formula & system & method & remark & result \\
\hline
amorphous SiO2 with 4.1 F per nm² & C atom (bonded to 3 H and O) of intact adsorbed Hf(MeCp)2Me(OMe), coverage 0.69 per nm² & r²SCAN on r²SCAN+rVV10 geometries & one small patch, and a learned potential made the glass; the surface is metastable, as it has a lower form; partly dissociated, with a bond stretched by over 18% & C Bader charge (ground state) 0.46 e; Bader charge on core-ionised C, counting the hole's positive charge -0.58 e; screening electrons gained by the adsorbate with the core hole (Bader count, which overstates charge transfer) 0.10 \\
fluorinated monoclinic HfO2(001), with 7.6 bridging F per nm² & C atom (bonded to 2 O) of intact adsorbed CO2, coverage 0.95 per nm² & r²SCAN on r²SCAN+rVV10 geometries & one of several forms of this termination; the surface is metastable, as it has a lower form; less sure, as electrons probably drifted into a level that the hole pulls down & Bader charge on core-ionised C, counting the hole's positive charge 1.10 e; screening electrons gained by the adsorbate with the core hole (Bader count, which overstates charge transfer) 0.24 \\